Computed values

isolated neutral Ca–Sc diatomic system, lowest state identified, atoms colliding head-on, vs. initial relative kinetic energy; scalar-relativistic PBE0 (remark: not checked against measurements); distance of closest approach (at 1000 eV): 0.4804 Å; distance of closest approach (at 3000 eV): 0.3165 Å
isolated neutral C–Ge diatomic system, lowest state identified, atoms colliding head-on, vs. initial relative kinetic energy; scalar-relativistic PBE0 (remark: not checked against measurements); distance of closest approach (at 1 eV): 1.365 Å; distance of closest approach (at 3 eV): 1.301 Å; distance of closest approach (at 10 eV): 1.171 Å; distance of closest approach (at 30 eV): 0.989 Å; distance of closest approach (at 100 eV): 0.746 Å; distance of closest approach (at 300 eV): 0.545 Å
an isolated pair of neutral Mg and Pd atoms, lowest electronic state found, head-on collision, by centre-of-mass energy; scalar-relativistic r2SCAN (remark: not checked against measurements); distance of closest approach (at 1000 eV): 0.510 Å; distance of closest approach (at 3000 eV): 0.3405 Å
isolated Cd⁰–Cd⁰ atom pair, lowest state identified, atoms colliding head-on, vs. initial relative kinetic energy; scalar-relativistic Hartree-Fock (remark: not checked against measurements); distance of closest approach (at 1000 eV): 0.715 Å; distance of closest approach (at 3000 eV): 0.516 Å
an isolated pair of neutral Br and Kr atoms, lowest electronic state found, head-on collision, by centre-of-mass energy; scalar-relativistic CCSD(T) (remark: not checked against measurements); distance of closest approach (at 1000 eV): 0.619 Å
isolated neutral O–I diatomic system, lowest state identified, atoms colliding head-on, vs. initial relative kinetic energy; scalar-relativistic LDA (remark: not checked against measurements); distance of closest approach (at 1000 eV): 0.4729 Å; distance of closest approach (at 3000 eV): 0.3067 Å
isolated neutral V–Pd diatomic system, lowest state identified, atoms colliding head-on, vs. initial relative kinetic energy; scalar-relativistic Hartree-Fock (remark: not checked against measurements); distance of closest approach (at 3000 eV): 0.4145 Å
isolated neutral B–Ne diatomic system, lowest state identified, atoms colliding head-on, vs. initial relative kinetic energy; scalar-relativistic ωB97M-V (remark: not checked against measurements); distance of closest approach (at 1 eV): 1.727 Å; distance of closest approach (at 3 eV): 1.336 Å; distance of closest approach (at 10 eV): 1.005 Å; distance of closest approach (at 30 eV): 0.786 Å; distance of closest approach (at 100 eV): 0.578 Å; distance of closest approach (at 300 eV): 0.4006 Å
isolated neutral V–Au diatomic system, lowest state identified, atoms colliding head-on, vs. initial relative kinetic energy; scalar-relativistic CCSD(T) (remark: not checked against measurements); distance of closest approach (at 1 eV): 1.867 Å; distance of closest approach (at 3 eV): 1.771 Å; distance of closest approach (at 30 eV): 1.356 Å; distance of closest approach (at 100 eV): 1.094 Å; distance of closest approach (at 300 eV): 0.866 Å; distance of closest approach (at 1000 eV): 0.644 Å
an isolated pair of neutral Pd atoms, lowest electronic state found, head-on collision, by centre-of-mass energy; scalar-relativistic MP2 (remark: not checked against measurements); distance of closest approach (at 1 eV): 1.944 Å; distance of closest approach (at 3 eV): 1.831 Å; distance of closest approach (at 10 eV): 1.642 Å; distance of closest approach (at 30 eV): 1.432 Å; distance of closest approach (at 100 eV): 1.169 Å; distance of closest approach (at 300 eV): 0.927 Å
isolated neutral Rh–In diatomic system, lowest state identified, atoms colliding head-on, vs. initial relative kinetic energy; scalar-relativistic PBE0 (remark: not checked against measurements); distance of closest approach (at 1000 eV): 0.704 Å; distance of closest approach (at 3000 eV): 0.508 Å
an isolated pair of neutral S and W atoms, lowest electronic state found, head-on collision, by centre-of-mass energy; scalar-relativistic r2SCAN (remark: not checked against measurements); distance of closest approach (at 1000 eV): 0.580 Å; distance of closest approach (at 3000 eV): 0.4101 Å
isolated neutral La–Ta diatomic system, lowest state identified, atoms colliding head-on, vs. initial relative kinetic energy; scalar-relativistic ωB97M-V (remark: not checked against measurements; lacks spin-orbit coupling, which matters here); distance of closest approach (at 1 eV): 1.935 Å; distance of closest approach (at 3 eV): 1.861 Å; distance of closest approach (at 10 eV): 1.708 Å; distance of closest approach (at 30 eV): 1.511 Å; distance of closest approach (at 100 eV): 1.250 Å; distance of closest approach (at 300 eV): 1.003 Å
isolated neutral K–Pd diatomic system, lowest state identified, atoms colliding head-on, vs. initial relative kinetic energy; scalar-relativistic ωB97M-V (remark: not checked against measurements); distance of closest approach (at 1 eV): 1.935 Å; distance of closest approach (at 3 eV): 1.768 Å; distance of closest approach (at 10 eV): 1.540 Å; distance of closest approach (at 30 eV): 1.306 Å; distance of closest approach (at 100 eV): 1.034 Å; distance of closest approach (at 300 eV): 0.807 Å
an isolated pair of neutral Sr and W atoms, lowest electronic state found, head-on collision, by centre-of-mass energy; scalar-relativistic Hartree-Fock (remark: not checked against measurements; lacks spin-orbit coupling, which matters here); distance of closest approach (at 1 eV): 2.636 Å; distance of closest approach (at 3 eV): 2.285 Å; distance of closest approach (at 10 eV): 1.839 Å; distance of closest approach (at 30 eV): 1.513 Å; distance of closest approach (at 100 eV): 1.201 Å
an isolated pair of neutral Zn and Br atoms, lowest electronic state found, head-on collision, by centre-of-mass energy; scalar-relativistic Hartree-Fock (remark: not checked against measurements); distance of closest approach (at 1 eV): 1.826 Å; distance of closest approach (at 3 eV): 1.719 Å; distance of closest approach (at 10 eV): 1.526 Å; distance of closest approach (at 30 eV): 1.293 Å; distance of closest approach (at 100 eV): 1.021 Å; distance of closest approach (at 300 eV): 0.804 Å
isolated neutral Cr–Bi diatomic system, lowest state identified, atoms colliding head-on, vs. initial relative kinetic energy; scalar-relativistic CCSD(T) (remark: not checked against measurements; lacks spin-orbit coupling, which matters here; less sure, as one determinant describes the pair poorly); distance of closest approach (at 100 eV): 1.174 Å
an isolated pair of neutral Kr and Re atoms, lowest electronic state found, head-on collision, by centre-of-mass energy; scalar-relativistic LDA (remark: not checked against measurements; lacks spin-orbit coupling, which matters here); distance of closest approach (at 1 eV): 2.326 Å; distance of closest approach (at 3 eV): 2.034 Å; distance of closest approach (at 10 eV): 1.728 Å; distance of closest approach (at 30 eV): 1.464 Å; distance of closest approach (at 100 eV): 1.178 Å
an isolated pair of neutral He and La atoms, lowest electronic state found, head-on collision, by centre-of-mass energy; scalar-relativistic PBE0 (remark: not checked against measurements); distance of closest approach (at 1 eV): 1.877 Å; distance of closest approach (at 3 eV): 1.607 Å; distance of closest approach (at 10 eV): 1.292 Å; distance of closest approach (at 30 eV): 0.991 Å; distance of closest approach (at 100 eV): 0.707 Å; distance of closest approach (at 300 eV): 0.4855 Å
isolated neutral Se–Re diatomic system, lowest state identified, atoms colliding head-on, vs. initial relative kinetic energy; scalar-relativistic Hartree-Fock (remark: not checked against measurements); distance of closest approach (at 1000 eV): 0.677 Å; distance of closest approach (at 3000 eV): 0.501 Å
an isolated pair of neutral Tl and Bi atoms, lowest electronic state found, head-on collision, by centre-of-mass energy; scalar-relativistic Hartree-Fock (remark: not checked against measurements); distance of closest approach (at 300 eV): 1.092 Å; distance of closest approach (at 1000 eV): 0.826 Å; distance of closest approach (at 3000 eV): 0.615 Å
isolated neutral Se–Os diatomic system, lowest state identified, atoms colliding head-on, vs. initial relative kinetic energy; scalar-relativistic r2SCAN (remark: not checked against measurements; lacks spin-orbit coupling, which matters here); distance of closest approach (at 1 eV): 1.746 Å; distance of closest approach (at 3 eV): 1.690 Å; distance of closest approach (at 10 eV): 1.564 Å; distance of closest approach (at 30 eV): 1.386 Å; distance of closest approach (at 100 eV): 1.148 Å
isolated neutral V–Te diatomic system, lowest state identified, atoms colliding head-on, vs. initial relative kinetic energy; scalar-relativistic ωB97M-V (remark: not checked against measurements); distance of closest approach (at 1 eV): 1.900 Å; distance of closest approach (at 3 eV): 1.821 Å; distance of closest approach (at 10 eV): 1.649 Å; distance of closest approach (at 30 eV): 1.419 Å; distance of closest approach (at 100 eV): 1.132 Å; distance of closest approach (at 300 eV): 0.864 Å
an isolated pair of neutral Na and Co atoms, lowest electronic state found, head-on collision, by centre-of-mass energy; scalar-relativistic Hartree-Fock (remark: not checked against measurements); distance of closest approach (at 3 eV): 1.949 Å; distance of closest approach (at 10 eV): 1.430 Å; distance of closest approach (at 30 eV): 1.138 Å; distance of closest approach (at 100 eV): 0.864 Å; distance of closest approach (at 300 eV): 0.622 Å; distance of closest approach (at 1000 eV): 0.4179 Å